Formula & Symmetry & Method & Remark & Mixing energy relative to InSiS3 and AlSiS3 in the C2/m structure [meV atom⁻¹] \\
\hline
AlInSi2S6 & Cm & PBEsol+D3(BJ) & doubtful: it includes the strain energy of another functional's geometry & -15.87 \\